First-principles data

Sr2Nb2O7 (Cmc21) by HSE06 → computed direct band gap 4.41 eV, ρ 5.15 g/cc, E_hull (compound itself excluded from the hull) -18 meV/atom [observed: band gap 4.0 eV (layered perovskite), density 5.1 g/cm³ (X-ray density)]